Task: estimate the band alignment in G0W0 (on r²SCAN's bands) result for the (210) InBH4 surface in F-43m, No. 216.
Answer: ionisation energy by G0W0 at the most stable face 6.94 eV and electron affinity by G0W0 at the most stable face 2.02 eV

Task: estimate the band alignment in G0W0 (on r²SCAN's bands) result for the (110) Li3Ba3YSc2O9 surface in C2221, No. 20.
Answer: ionisation energy by G0W0 at the most stable face 5.19 eV and electron affinity by G0W0 0.07 eV

Task: estimate the band alignment in G0W0 (on r²SCAN's bands) result for the (110) Si2Se3S surface in I212121, No. 24 (remark: from the mean of two faces 0.3 eV apart).
Answer: ionisation energy by G0W0 at the most stable face 7.19 eV and electron affinity by G0W0 4.03 eV

Q: What does band alignment in G0W0 (on r²SCAN's bands) give for the (001) Cd3GaS4Cl surface in I-4, No. 82?
A: The ionisation energy by G0W0 at the most stable face is 9.43 eV and the electron affinity by G0W0 is 6.60 eV.

Task: estimate the G₀W₀@r²SCAN, with the vacuum from r²SCAN result for the (100) X1 phase yttrium monosilicate surface (remark: about 0.6 eV more on a face of like energy).
Answer: ionisation energy by G0W0 at the most stable face 7.73 eV and electron affinity by G0W0 at the most stable face 0.19 eV

Task: estimate the band alignment in G0W0 (on r²SCAN's bands) result for the (0001) facet of calcium bismuth oxide CaBi2O6 in P-31m, No. 162.
Answer: ionisation energy by G0W0 at the most stable face 7.43 eV and electron affinity by G0W0 4.51 eV

Q: What does band alignment in G0W0 (on r²SCAN's bands) give for the (021) facet of rubidium tantalum niobium oxide RbTaNb2O8 in Cmmm, No. 65 (remark: the crystal distorts in a learned potential)?
A: The ionisation energy by G0W0 at the most stable face is 7.04 eV and the electron affinity by G0W0 is 3.98 eV.

Task: estimate the band alignment in G0W0 (on r²SCAN's bands) result for the (01-11) Sr2SF2 surface in P-3m1, No. 164.
Answer: ionisation energy by G0W0 at the most stable face 6.42 eV and electron affinity by G0W0 at the most stable face 0.70 eV

Task: estimate the band alignment in G0W0 (on r²SCAN's bands) result for the (001) surface of RbAl7O2N6 in I-4m2.
Answer: ionisation energy by G0W0 at the most stable face 2.31 eV and electron affinity by G0W0 -3.42 eV

Task: estimate the band alignment in G0W0 (on r²SCAN's bands) result for the (100) NaLi2SF surface in I4/mcm, No. 140.
Answer: ionisation energy by G0W0 at the most stable face 5.79 eV and electron affinity by G0W0 at the most stable face -0.40 eV

Task: estimate the band alignment in G0W0 (on r²SCAN's bands) result for the (101) double perovskite calcium orthotellurate surface (remark: about 1.8 eV more on a face of like energy).
Answer: ionisation energy by G0W0 at the most stable face 6.42 eV and electron affinity by G0W0 at the most stable face -0.05 eV

Task: estimate the band alignment in G0W0 (on r²SCAN's bands) result for the (100) facet of cesium lithium oxide CsLiO in P21/c, No. 14.
Answer: ionisation energy by G0W0 at the most stable face 3.22 eV and electron affinity by G0W0 -1.40 eV

Task: estimate the G₀W₀@r²SCAN, with the vacuum from r²SCAN result for the (0001) facet of barium orthoarsenate (Ba3(AsO4)2) in R-3m, No. 166.
Answer: ionisation energy by G0W0 at the most stable face 6.42 eV and electron affinity by G0W0 at the most stable face -0.91 eV

Task: estimate the band alignment in G0W0 (on r²SCAN's bands) result for the (001) Zn3GaS4Br surface in I-4, No. 82.
Answer: ionisation energy by G0W0 at the most stable face 8.77 eV and electron affinity by G0W0 5.54 eV

Task: estimate the band alignment in G0W0 (on r²SCAN's bands) result for the (0001) K2Zr(PO4)2 surface in P-3, No. 147.
Answer: ionisation energy by G0W0 at the most stable face 7.81 eV and electron affinity by G0W0 at the most stable face -0.43 eV

Q: What does band alignment in G0W0 (on r²SCAN's bands) give for the (0001) TlAsO3 surface in R-3, No. 148?
A: The ionisation energy by G0W0 at the most stable face is 6.32 eV and the electron affinity by G0W0 is 1.95 eV.

Q: What does band alignment in G0W0 (on r²SCAN's bands) give for the (100) HgOS surface in P21, No. 4 (remark: a learned potential puts a cut that couldn't be used 0.21 J/m² lower; the crystal distorts in a learned potential)?
A: The ionisation energy by G0W0 at the most stable face is 7.43 eV and the electron affinity by G0W0 is 5.24 eV.

Q: What does band alignment in G0W0 (on r²SCAN's bands) give for the (100) KAl2O2N surface in Amm2, No. 38?
A: The ionisation energy by G0W0 at the most stable face is 6.52 eV and the electron affinity by G0W0 is 0.22 eV.

Q: What does band alignment in G0W0 (on r²SCAN's bands) give for the (311) facet of lead titanium oxide Pb2TiO6 in Pbcn, No. 60?
A: The ionisation energy by G0W0 at the most stable face is 8.57 eV and the electron affinity by G0W0 is 6.59 eV.

Q: What does band alignment in G0W0 (on r²SCAN's bands) give for the (0001) K6MgTa2(PO4)6 surface in R-3, No. 148?
A: The ionisation energy by G0W0 at the most stable face is 7.52 eV and the electron affinity by G0W0 at the most stable face is 0.51 eV.

Task: estimate the band alignment in G0W0 (on r²SCAN's bands) result for the (21-34) surface of La6YBiO12 in R-3 (remark: about 0.7 eV less on a face of like energy).
Answer: ionisation energy by G0W0 at the most stable face 4.77 eV and electron affinity by G0W0 0.03 eV

Q: What does band alignment in G0W0 (on r²SCAN's bands) give for the (123) facet of yttrium bismuth oxide YBiO4 in I41/a, No. 88?
A: The ionisation energy by G0W0 at the most stable face is 7.32 eV and the electron affinity by G0W0 is 4.73 eV.

Task: estimate the G₀W₀@r²SCAN, with the vacuum from r²SCAN result for the (100) facet of tricalcium silicate (Ca3SiO5) in P4/ncc, No. 130 (remark: about 2.0 eV more on a face of like energy).
Answer: ionisation energy by G0W0 at the most stable face 5.84 eV and electron affinity by G0W0 at the most stable face -0.86 eV

Q: What does band alignment in G0W0 (on r²SCAN's bands) give for the (0001) facet of dysprosium(III) oxide (Dy2O3) in P-3m1, No. 164 (remark: about 0.6 eV less on a face of like energy; 4f levels left out)?
A: The ionisation energy by G0W0 at the most stable face is 7.67 eV and the electron affinity by G0W0 at the most stable face is 1.27 eV.

Q: What does band alignment in G0W0 (on r²SCAN's bands) give for the (0001) CsGa(SO4)2 surface in P-3, No. 147?
A: The ionisation energy by G0W0 at the most stable face is 7.54 eV and the electron affinity by G0W0 at the most stable face is -1.27 eV.

Task: estimate the band alignment in G0W0 (on r²SCAN's bands) result for the (10-11) facet of anhydrous sodium sulfate (Na2SO4) in P6222, No. 180 (remark: a learned potential puts a cut that couldn't be used 0.06 J/m² lower).
Answer: ionisation energy by G0W0 at the most stable face 7.86 eV and electron affinity by G0W0 -0.63 eV

Q: What does band alignment in G0W0 (on r²SCAN's bands) give for the (10-14) BaHf(BO3)2 surface in R-3, No. 148 (remark: about 0.7 eV less on a face of like energy)?
A: The ionisation energy by G0W0 at the most stable face is 8.34 eV and the electron affinity by G0W0 at the most stable face is 0.60 eV.

Task: estimate the band alignment in G0W0 (on r²SCAN's bands) result for the (11-1) surface of Ba2SrTeO6 in C2/m (remark: from the mean of two faces 0.7 eV apart; about 1.3 eV less on a face of like energy).
Answer: ionisation energy by G0W0 at the most stable face 6.25 eV and electron affinity by G0W0 at the most stable face 0.08 eV

Task: estimate the G₀W₀@r²SCAN, with the vacuum from r²SCAN result for the (21-34) facet of yttrium scandium oxide Y3ScO6 in R-3, No. 148 (remark: about 0.3 eV less on a face of like energy).
Answer: ionisation energy by G0W0 at the most stable face 6.81 eV and electron affinity by G0W0 at the most stable face 0.00 eV

Task: estimate the band alignment in G0W0 (on r²SCAN's bands) result for the (101) surface of CsPb5ScO12 in C2/m.
Answer: ionisation energy by G0W0 at the most stable face 7.26 eV and electron affinity by G0W0 5.17 eV

Q: What does band alignment in G0W0 (on r²SCAN's bands) give for the (010) facet of strontium hafnium oxide Sr3Hf2O7 in Ccce, No. 68 (remark: the crystal distorts in a learned potential)?
A: The ionisation energy by G0W0 at the most stable face is 5.64 eV and the electron affinity by G0W0 at the most stable face is -0.68 eV.

Task: estimate the G₀W₀@r²SCAN, with the vacuum from r²SCAN result for the (111) surface of Ca2HfO4 in Pbam.
Answer: ionisation energy by G0W0 at the most stable face 6.56 eV and electron affinity by G0W0 at the most stable face 0.29 eV